Computed values

Compound  Symmetry  Theory  Bulk modulus [GPa]
Sr4Cu2Al3  No. 12  DFT (PBEsol)  31
ordered CsBa0.5Sr0.5TeF  No. 99  vdW-DF3-opt2  27
Ta2VFe  Fm-3m  DFT (PBEsol)  230
ZnGeWO6  No. 163  SevenNet-0 (machine-learned potential)  186
IrCoGe2  P4/mmm  DFT (PBEsol)  198
Cd2In2O5  No. 160  DFT (PBEsol)  132
SrPd2Au4  I4/mmm  DFT (PBEsol)  128
ordered BaSe0.75Te0.25  No. 47  DFT (LDA)  43
ordered In0.5Ga1.5NSb  No. 5  DFT (PBEsol)  89
Na2CaMgBr6  No. 146  PET-MAD-S 1.6 (machine-learned potential)  25
iron(II) tantalate (FeTa2O6)  No. 12  MACE-MPA-0 (machine-learned potential)  104
MgSc5Se6  No. 12  DFT (PBEsol)  86
MnCoSi2  No. 12  DFT (r2SCAN)  251
Pd8CdGa3  No. 1  PET-OMat-S (machine-learned potential)  128
La2Pt3HfGe4  P-4m2  hybrid DFT (HSE06)  127
Ta3IrRu3Al  I4mm  PET-OMat-S (machine-learned potential)  231